First-principles data

[OFR2] Rh4SiP in R-3m, Cl substituting for P, 1 in 4 (remark: doubtful: it includes the strain energy of another functional's geometry): energy of substitution = 4.36 eV